ZnInGaO4 (space group R3m, #160), P-on-O substitution (PO), ordered model, (3 Ga + 1 Zn)-coordinated O site, charge +1, P relaxed off the site, no free-carrier scattering, 1e20 defects/cm³, 300 K, relaxation-time approximation by PBEsol (partly with r2SCAN force constants) + T-matrix and Boltzmann transport (remark: the same calculation in r2SCAN missed its lab check on dopants that give free carriers; the defect's scattering is probably a little low; the real, disordered material conducts heat much less well) -> phonon mean free path (below which 50% of the heat is carried) 230 nm